First-principles data

Crystal & Symmetry & System & Theory & Remark & Result \\
\hline
Be$_{32}$OSe$_{31}$ & P$\bar{4}$3m & - & r2SCAN meta-GGA & - & computed band gap 3.04 eV \\
Ba3Hf2O7 & I4/mmm & - & r2SCAN meta-GGA & - & Wulff-averaged surface energy 0.89 J/m²; fractional area of the dominant set of symmetry-equivalent faces on the Wulff polyhedron 47 %; Wulff shape flatness 1.787; elongation of the equilibrium morphology 1; equilibrium morphology sphericity 0.85; energy of formation of a 5 nm nanocrystal -3.397 eV per atom \\
Zr$_6$AlN & R$\bar{3}$ & - & r2SCAN meta-GGA & - & E$_{form}$ -0.59 eV per atom \\
HfTaGe & Pnma & - & r2SCAN meta-GGA & - & shear modulus 99 GPa; E 250 GPa \\
SrAl2O4 & P21 & - & HSE06 with spin-orbit coupling where it matters, at 300 K & - & HSE06 electron DOS mass 0.43 m0 \\
SrLaTa$_2$O$_3$N$_3$ & Pc & neutral vacant nitrogen site (Va$_{\mathrm{N}}$) & r2SCAN meta-GGA & - & total magnetic moment change ΔM upon vacancy formation 0.00 Bohr magnetons \\
LiMgAg3 & P21/m & (100) surface & r2SCAN meta-GGA & - & vacuum work function 3.65 eV \\
Ni$_2$TiAl(110) & Fm$\bar{3}$m & - & r2SCAN meta-GGA & on (110), next to Ni and Ti & r2SCAN energy of NH$_3$ fragments coadsorbed on neighboring sites -1.84 eV \\